First-principles data

- CdHg2Zn2Te5 (Cm), v_Te^{×} (next to 2 Hg and 2 Zn), 30 atoms per supercell, pure elements as reference: GGA-PBEsol (remark: doubtful: it includes the strain energy of another functional's geometry) defect formation enthalpy ΔHf 1.6 eV
- CdAl2SnO6 (P-3m1), Li_i^{×}, 30 atoms per supercell, pure elements as reference: rev-vdW-DF2 defect formation enthalpy ΔHf -2.6 eV
- TiSSe (P3m1), Se_i^{×}, 27 atoms per supercell, pure elements as reference: MACE-MPA-0 (machine-learned potential) (remark: doubtful: it includes the strain energy of another functional's geometry) defect formation enthalpy ΔHf 2.7 eV
- In2Ga2S3Se (P3m1), neutral In vacancy (next to 1 Ga and 3 S), 32-atom cell, from the pure elements: vdW-DF-cx (remark: doubtful: it includes the strain energy of another functional's geometry) defect formation enthalpy ΔHf 2.5 eV
- CrTaS4 (P-6m2), v_S^{×} (next to 3 Ta), 24 atoms per supercell, pure elements as reference: PET-OMat-S (machine-learned potential) (remark: doubtful: it includes the strain energy of another functional's geometry) defect formation enthalpy ΔHf 2.3 eV
- ordered Hf0.25Zr0.75O2 (Pmm2), v_O^{×} (site 6 of 6), 24 atoms per supercell, pure elements as reference: RPBE (remark: doubtful: it includes the strain energy of another functional's geometry) defect formation enthalpy ΔHf 5.4 eV
- tetrataenite (NiFe), v_Ni^{×}, in the nickel-rich limit, using a cell of 32 atoms: MACE-MPA-0 (machine-learned potential) defect formation enthalpy ΔHf 1.9 eV
- SnSi2Ge3 (P3m1), Ge_Si^{×} (site 2 of 2), 24 atoms per supercell, pure elements as reference: GGA-PBE defect formation enthalpy ΔHf -0.1 eV
- RbThCuS3 (Cmcm), H_i^{×}, 36 atoms per supercell, pure elements as reference: r²SCAN defect formation enthalpy ΔHf 1.9 eV
- IrCo2NiAl4 (Pmm2), Co_Ni^{×}, 32 atoms per supercell, pure elements as reference: GGA-PBEsol defect formation enthalpy ΔHf 0.1 eV
- CoNiSi4 (R-3m), Si_Ni^{×}, 24 atoms per supercell, pure elements as reference: GGA-PBE defect formation enthalpy ΔHf 3.0 eV
- BaSrHf2O6 (Cmmm), neutral Sr interstitial, 30-atom cell, from the pure elements: SevenNet-0+D3(BJ) (machine-learned potential) defect formation enthalpy ΔHf 5.8 eV
- Ta3Nb2C5 (R-3m), neutral Nb vacancy, 40-atom cell, from the pure elements: GGA-PBE defect formation enthalpy ΔHf 4.3 eV
- Cd5ZnSSe5 (P3m1), v_Cd^{×} (site 3 of 5), 36 atoms per supercell, pure elements as reference: GGA-PBE defect formation enthalpy ΔHf 3.2 eV
- LiNaAg2O2 (C2/c), Na_Li^{×}, 24 atoms per supercell, pure elements as reference: MACE-MPA-0 (machine-learned potential) defect formation enthalpy ΔHf 0.5 eV
- MgMnTi2O6 (R3), Ti_Mn^{×}, 40 atoms per supercell, pure elements as reference: LDA (remark: doubtful: it includes the strain energy of another functional's geometry) defect formation enthalpy ΔHf -2.1 eV